Simulation summary

According to PET-OMat-S+D3(BJ) (machine-learned potential), H2AlBr5 (P1) has an energy of formation of -0.9 eV/atom.

At the vdW-DF3-opt2 level, ordered Mg0.75Cd0.25Se (Cmmm) shows an energy of formation of -1.1 eV/atom.

According to AM05, InGa3P2Bi2 (Pm) (remark: doubtful: it includes the strain energy of another functional's geometry) has an energy of formation of 0.0 eV/atom.

At the GGA-PBEsol level, Mg3Y3PdSi2 (P-62m) shows an energy of formation of -0.7 eV/atom.

At the r²SCAN level, YLiSSe (Cmm2) shows an energy of formation of -2.0 eV/atom.

According to MS0, CaZnHf2O6 (Imm2) has an energy of formation of -3.1 eV/atom.

According to BLYP, Sc2RuZn2 (I4/mmm) has an energy of formation of -0.5 eV/atom.

According to r²SCAN, BeHgMgSe3 (Imm2) has an energy of formation of -0.8 eV/atom.

At the r²SCAN+SOC level, ordered Ag2CdIn0.5Ga0.5 (Cmmm) shows an energy of formation of 0.0 eV/atom.

According to vdW-DF2, NaInSe2 (R-3m) has an energy of formation of -0.9 eV/atom.

According to rVV10, PbSnSSe (C2/m) (remark: doubtful: it includes the strain energy of another functional's geometry) has an energy of formation of -0.6 eV/atom.

According to TM, Cs3La3Te5S (Cm) has an energy of formation of -1.6 eV/atom.

According to r²SCAN, ordered TiSiTe0.5Se0.5 (P4mm) (remark: doubtful: it relaxed to a cell whose proportions differ from the given one's by over 8%) has an energy of formation of -0.8 eV/atom.

At the rev-vdW-DF2 level, Sn3Se4Te2 (P-3m1) shows an energy of formation of -0.2 eV/atom.

When NbO2 (I41/a) is measured, the formation enthalpy is -190 kcal/mol, or -2.746 eV/atom (298 K). At the r²SCAN+D3(BJ) level, niobium(IV) oxide (P63/mmc) shows an energy of formation of -2.4 eV/atom.

At the PET-OMAD-S+D3(BJ) (machine-learned potential) level, ZrSe5 (Cmcm) shows an energy of formation of -0.7 eV/atom.

According to rSCAN, NiSnTe2 (R-3m) has an energy of formation of -0.1 eV/atom.

According to vdW-DF2, LuBiV2O8 (I-4m2) (remark: doubtful: it includes the strain energy of another functional's geometry) has an energy of formation of -2.8 eV/atom.

At the HSE06 level, HfMnIrRh (F-43m) shows an energy of formation of -1.0 eV/atom.

According to r²SCAN, ordered Mg0.25Zn0.75Te (P-43m) has an energy of formation of -0.7 eV/atom.

At the RPA@PBEsol level, MnFeS2 (P-4m2) (remark: doubtful: it includes the strain energy of another functional's geometry) shows an energy of formation of -0.6 eV/atom.

In the lab, BaMoO4 (I41/a) shows a formation enthalpy of -370 kcal/mol, or -2.67 eV/atom (298 K). At the GGA-PBEsol level, BaMoO4 (I41/amd) shows an energy of formation of -2.6 eV/atom.

According to PET-MAD-S 1.6 (machine-learned potential), Cs2NaAsBr2Cl4 (I4/mmm) has an energy of formation of -1.7 eV/atom.

According to r²SCAN, ordered Sc2Hf0.5Ti0.5Co3 (I4/mmm) (remark: doubtful) has an energy of formation of -0.4 eV/atom.